1. VO2F [Cc]: r2SCAN+rVV10 ΔE_f -2.67 eV/atom
2. lead yttrium tungsten oxide PbY₂WO₇ [Cmcm, orthorhombic]: r²SCAN ΔE_f -2.87 eV/atom
3. potassium palladium vanadium oxide KPdVO₄ [P4/n, tetragonal]: r2SCAN+rVV10 ΔE_f -1.87 eV/atom
4. TiGaScZnO₆ [P2/m, monoclinic]: r²SCAN ΔE_f -2.80 eV/atom
5. strontium bismuth aluminum oxide Sr₃Bi₂Al₂O₃ [P6̄2c, hexagonal]: r2SCANh ΔE_f -2.21 eV/atom
6. intermetallic YPd₄Cu₆Au₂ [Immm, orthorhombic]: r²SCAN ΔE_f -0.33 eV/atom
7. ZrHf₃CN₃ [Pm3̄m, cubic]: r²SCAN ΔE_f -1.74 eV/atom
8. W₃Na₉SbS₁₆ [P4̄, tetragonal]: r²SCAN ΔE_f -0.97 eV/atom